Within DD-PBE0 on r2SCAN geometries, K_i in amorphous HfAl2O5 (midgap Fermi level) (remark: not checked against measurements; a learned potential made the glass) is found to have an equilibrium charge state of 1 e. Within HSE06 on r2SCAN geometries, Ir_i in amorphous Y2O3 (midgap Fermi level) (remark: not checked against measurements; a learned potential made the glass) is found to have an equilibrium charge state of 1 e. Within HSE06 on r2SCAN geometries, interstitial N atom at the C-type core of the Frank partial of vacancy character in carborundum (SiC) (P6_3mc) (4H, 1/4[0001] Burgers vector, ⟨11-20⟩ line, (0001) fault, lowest core configuration found, one defect per 12.3 Å of dislocation line) (remark: not checked against measurements) is found to have a lowest-formation-energy charge state in the dislocation core, E_F at midgap of 1 e, a thermodynamically stable defect charge state in bulk, midgap Fermi level of 0.00 e, a (+2/+1) transition level above the bulk valence band maximum for the defect at the dislocation core of 0.85 eV, a (+1/0) transition level above the bulk valence band maximum for the defect at the dislocation core of 1.77 eV, a (0/-1) transition level above the bulk valence band maximum for the defect at the dislocation core of 2.11 eV and a (+3/+1) transition level above the bulk valence band maximum for the defect in bulk material of 0.67 eV. Be_Ga at the Ga core of the perfect 60° dislocation in gallium(III) arsenide (GaAs) (F-43m) (Burgers vector 1/2⟨110⟩, line along ⟨110⟩, glide plane (111), core structure: glide set, with a 5/7 ring and a single period, one defect per 16.0 Å of line) was studied in HSE06 on r2SCAN geometries (remark: not checked against measurements), where its lowest-formation-energy charge state in the dislocation core, E_F at midgap equals -1 e and its thermodynamically stable defect charge state in bulk, midgap Fermi level equals -1 e. Al-site Be in the core of the 90° Al-core Shockley partial in aluminium arsenide (AlAs) (F-43m) (Burgers vector 1/6⟨112⟩, line along ⟨110⟩, glide plane (111), core structure: glide set, with the double-period reconstruction, one defect per 16.1 Å of line) was studied in HSE06 on r2SCAN geometries (remark: not checked against measurements), where its lowest-formation-energy charge state in the dislocation core, E_F at midgap equals 1 e and its thermodynamically stable defect charge state in bulk, midgap Fermi level equals -1 e. Ir_i in amorphous Zn2SiO4 (midgap Fermi level) was studied in r2SCAN+rVV10 on r2SCAN geometries (remark: not checked against measurements; a learned potential made the glass), where its equilibrium charge state equals 2 e. Within DD-PBE0 on r2SCAN geometries, Ca dissolved interstitially in a-Si:H with 10% H (midgap Fermi level) (remark: not checked against measurements; a learned potential made the glass; no lower charge was tried) is found to have an equilibrium charge state of 0.00 e.